{"compound": "LaYO2I2", "space_group": "P4mm, No. 99", "method": "r2SCAN+rVV10", "net spin moment [μB per atom]": 0.0}
{"compound": "Ca2C6Te", "space_group": "P-3m1, No. 164", "method": "DFT (PBE)", "net spin moment [μB per atom]": 0.0}
{"compound": "Ti5N4S", "space_group": "R-3m, No. 166", "method": "DFT (PBEsol)", "net spin moment [μB per atom]": 0.0}
{"compound": "Cs2MnGeCl6", "space_group": "Amm2", "method": "r2SCAN+rVV10", "net spin moment [μB per atom]": 0.0}
{"compound": "Cu6WSiSe8", "space_group": "F-43m", "method": "r2SCAN meta-GGA", "net spin moment [μB per atom]": 0.0}
{"compound": "Lu7HfCu8Si8", "space_group": "P-3m1", "method": "r2SCAN meta-GGA", "net spin moment [μB per atom]": 0.0}
{"compound": "Rb2Sn2O3", "space_group": "R-3m, No. 166", "method": "r2SCAN+rVV10", "net spin moment [μB per atom]": 0.0}
{"compound": "rock-salt SnTe", "space_group": "Fm-3m", "method": "r2SCAN meta-GGA", "net spin moment [μB per atom]": 0.0}
{"compound": "Zr4SnC3", "space_group": "R-3m, No. 166", "method": "r2SCAN meta-GGA", "net spin moment [μB per atom]": 0.0}
{"compound": "CsSrAsO4", "space_group": "P21/m, No. 11", "method": "r2SCAN meta-GGA", "net spin moment [μB per atom]": 0.0}
{"compound": "BaSbTe2", "space_group": "P4/mmm, No. 123", "method": "DFT (PBEsol)", "net spin moment [μB per atom]": 0.0}
{"compound": "Ba(NO2)I", "space_group": "Pnma, No. 62", "method": "r2SCAN+rVV10", "net spin moment [μB per atom]": 0.0}